Ag₃SbS₄ (Pmn2₁, No. 31) was studied in the study of doping limits (r2SCAN, against HSE06's band edges), where its n-type doping limit below the CBM equals -0.06 eV and its p-type doping limit above the VBM equals 0.04 eV.

Within DFT-HSE06, RbInTe (P6₃mc, No. 186) is found to have a computed min. direct gap of 1.50 eV.

Within r2SCAN+rVV10, IrVSb₄C₆O₆F₂₆ (P1, No. 1) is found to have a shear modulus of 6 GPa and a Young's modulus of elasticity of 15 GPa.

Y₂O₂(O₂) (C2/m, No. 12) was studied in r2SCAN+rVV10, where its computed energy band gap equals 4.26 eV.

Within RPBE, the (0001) surface of Na2MgSn (P63/mmc) is found to have an E_ads(N) from RPBE of 1.62 eV.

K₂MgO₂ (Ibam, No. 72) was studied in DFT-r2SCAN, where its computed energy band gap equals 3.40 eV.

The (001) face of TaWNi₆ (Pmm2, No. 25) was studied in the study of a molecule's splitting in DFT (r2SCAN, on a path from the gas that only a learned potential relaxed) (remark: on the second side of (001)), where its r2SCAN H₂S(g) dissociative chemisorption barrier equals 0.00 eV.

Within DFT-r2SCAN, Mg3Te2Se (Cc) is found to have an ε_elec from r2SCAN of 4.79.

Within DFT-r2SCAN, the (1-22) face of Li₃Cu₈ (P-1, No. 2) is found to have a surface energy γ of 1.22 J m⁻².

Within DFT-HSE06, Ag₂CdSnTe₄ (I-4, No. 82) is found to have a total magnetic moment per atom of 0.00 Bohr magnetons per atom.

Y₃Ni₆Ga₂ (Im-3m, No. 229) was studied in DFT-r2SCAN, where its formation energy equals -0.52 eV atom⁻¹.

The (10-11) face of Zn₁₇MnW₁₈N₃₆ (P-3m1, No. 164) was studied in DFT-r2SCAN (remark: may be polar), where its surface energy γ equals 2.25 J m⁻².

The (011) face of AgIn₅S₈ (Pmma, No. 51) was studied in DFT-r2SCAN (remark: perhaps lowered by a distortion), where its surface energy γ equals 0.47 J m⁻².

Within DFT-HSE06, K₃Na₂AuP₂ (P6₃/mmc, No. 194) is found to have a computed energy band gap of 1.27 eV.

PbSn₃Te₄ (Pm-3m, No. 221) was studied in DFT-HSE06, where its computed min. direct gap equals 0.21 eV.

Ti₃VN (P2/m, No. 10) was studied in DFT-r2SCAN, where its formation energy equals -0.81 eV atom⁻¹.

LiCaNi₂Ge₂ (P-3m1, No. 164) was studied in DFT-r2SCAN, where its mass density equals 5.32 g/cm3, its formation energy with respect to competing phases equals -22 meV atom⁻¹, its cohesion energy equals 3.98 eV atom⁻¹ and its electronic density of states at the Fermi level N(E_F) equals 0.42 per eV per atom.

Y₂TeS₂ (Immm, No. 71) was studied in r2SCAN+rVV10, where its average volume per atom equals 29.9 Å³ per atom.

Within r2SCAN+rVV10, ZrTeSe (P2₁/m, No. 11) (remark: without spin-orbit coupling) is found to have a computed energy band gap of 0.00 eV.

Within DFT-r2SCAN, the neutral Bi vacancy in Na₃Au₂Bi₃ (Cmcm, No. 63) (bismuth chemical potential at its upper limit) is found to have an E_f of 0.70 eV.

Within r2SCAN+rVV10, GdO(NO₂) (Aem2, No. 39) is found to have a largest site-resolved magnetic moment of 6.86 Bohr magnetons, a μ_0M of 0.00 T and a ferromagnetic stabilization energy relative to the lowest competing magnetic order of -4 meV per magnetic atom.

The (131) face of YNiSi₂ (Cmcm, No. 63) was studied in RPBE, where its E_ads(H) from RPBE equals -0.14 eV.

Ca₄Bi₆O₁₃ (Amm2, No. 38) was studied in DFT-HSE06, where its formation energy equals -1.80 eV atom⁻¹.

Within r2SCANh, barite-type BaMnO₄ (remark: the magnetic order is undecided) is found to have a total magnetic moment per atom of 0.17 Bohr magnetons per atom.